LuAg2 (I4/mmm): calculated and measured properties

Lattice constant c
- experiment: 9.113 Å (MoSi2 type)
- calculated, r2SCAN: 9.113 Å
- calculated, optB88-vdW: 9.106 Å
- calculated, HSE06: 9.195 Å
- calculated, MS2: 9.079 Å
- calculated, PBE0: 9.267 Å
- calculated, vdW-DF2: 9.389 Å
- calculated, PBE+D3: 9.07 Å
- calculated, BEEF-vdW: 9.309 Å
- calculated, LDA: 8.878 Å
- calculated, r2SCAN+D4: 9.086 Å
- calculated, PBE: 9.183 Å
- calculated, PBEsol: 9.02 Å
- calculated, RPBE: 9.308 Å
- calculated, rVV10: 9.231 Å

Lattice constant a
- experiment: 3.628 Å (MoSi2 type)
- calculated, B3LYP: 3.719 Å
- calculated, PBEsol: 3.602 Å
- calculated, optB88-vdW: 3.662 Å
- calculated, vdW-DF3-opt2: 3.633 Å
- calculated, revPBE: 3.71 Å
- calculated, HSE06: 3.656 Å
- calculated, BEEF-vdW: 3.707 Å
- calculated, PBE0: 3.652 Å
- calculated, rVV10: 3.685 Å
- calculated, LDA: 3.558 Å
- calculated, r2SCANh: 3.627 Å
- calculated, r2SCAN+rVV10: 3.61 Å
- calculated, PBE: 3.676 Å
- calculated, r2SCAN: 3.633 Å